Simulation summary

Q: What does DFT (PBEsol) give for tetragonal AgHfSn2 (P4/mmm)?
A: The second-order elastic constant C13 is 80.35 GPa, the second-order elastic constant C33 is 143.6 GPa, the second-order elastic constant C44 is 32.22 GPa, the directionally averaged bare plasma frequency is 5.614 eV, the ħω_p,ab is 5.633 eV and the ħω_p,c is 5.575 eV.

Q: What does HSE06 hybrid DFT give for trigonal Cr2Sb2Sr (P-3m1)?
A: The second-order elastic constant C13 is 29.90 GPa, the second-order elastic constant C33 is 71.69 GPa, the second-order elastic constant C44 is 23.94 GPa, the largest atomic spin magnetic moment is 4.010 Bohr magnetons, the ν (Hill average) is 0.304 and the longitudinal acoustic velocity (polycrystalline average) is 3.803 km s⁻¹.

Q: What does DFT (PBEsol) give for rhombohedral Ag3Bi2FrRb2 (R-3m)?
A: The second-order elastic constant C13 is 12.42 GPa, the second-order elastic constant C33 is 30.61 GPa, the second-order elastic constant C44 is 11.97 GPa, the ν (Hill average) is 0.278, the longitudinal acoustic velocity (polycrystalline average) is 2.137 km s⁻¹ and the polycrystalline transverse sound velocity is 1.185 km s⁻¹.

Q: What does DFT (PBEsol) give for hexagonal BaHMgP (P63mc)?
A: The second-order elastic constant C13 is 26.67 GPa, the second-order elastic constant C33 is 72.88 GPa, the second-order elastic constant C44 is 35.08 GPa, the ν (Hill average) is 0.226, the longitudinal acoustic velocity (polycrystalline average) is 4.950 km s⁻¹ and the polycrystalline transverse sound velocity is 2.946 km s⁻¹.

Task: estimate the DFT (PBEsol) result for rhombohedral LaPt2Si (R-3m).
Answer: second-order elastic constant C13 89.30 GPa, second-order elastic constant C33 162.0 GPa, second-order elastic constant C44 23.06 GPa, directionally averaged bare plasma frequency 5.272 eV, ħω_p,ab 5.926 eV and ħω_p,c 3.625 eV

Task: estimate the DFT (PBEsol) result for tetragonal Al2InN4Sc (P-4m2).
Answer: second-order elastic constant C13 141.7 GPa, second-order elastic constant C33 217.8 GPa, second-order elastic constant C44 88.85 GPa, ν (Hill average) 0.322, longitudinal acoustic velocity (polycrystalline average) 7.598 km s⁻¹ and polycrystalline transverse sound velocity 3.890 km s⁻¹

Task: estimate the DFT (PBEsol) result for tetragonal B2GaInN4 (I-42m).
Answer: second-order elastic constant C13 167.5 GPa, second-order elastic constant C33 446.6 GPa, second-order elastic constant C44 157.5 GPa, ν (Hill average) 0.255, estimated Vickers hardness (empirical correlation) 21.12 GPa and longitudinal acoustic velocity (polycrystalline average) 8.452 km s⁻¹

Q: What does DFT (PBEsol) give for trigonal Cd4MgTe6Zn (P3m1)?
A: The second-order elastic constant C13 is 27.60 GPa, the second-order elastic constant C33 is 73.18 GPa, the second-order elastic constant C44 is 11.68 GPa, the ν (Hill average) is 0.346, the longitudinal acoustic velocity (polycrystalline average) is 3.306 km s⁻¹ and the polycrystalline transverse sound velocity is 1.602 km s⁻¹.